According to r2SCAN with independent particles and G0W0's gap, at long wavelengths, ZrMo6S8 [P1] (gap: G0W0, wavelength: 589, thickness: 100) has a long-wave refractive index by independent particles of 4.23 and a long-wave birefringence by independent particles of 0.282.

At the r2SCAN with independent particles and HSE06's gap, at long wavelengths level, Ag7HgZrNb7O24 [R3] (gap: HSE06, wavelength: 589, thickness: 500) shows a long-wave refractive index by independent particles of 2.32 and a long-wave birefringence by independent particles of 0.085.

At the r2SCAN with independent particles and HSE06's gap, at long wavelengths level, Mn5TiO12 [Cmmm] (gap: HSE06, wavelength: 193, thickness: 500) shows a long-wave refractive index by independent particles of 2.81 and a long-wave birefringence by independent particles of 0.183.

At the r2SCAN with independent particles and HSE06's gap, at long wavelengths level, Li2MgSiTe4 [I-4] (gap: HSE06, wavelength: 248, thickness: 500) shows a long-wave refractive index by independent particles of 2.37 and a long-wave birefringence by independent particles of 0.021.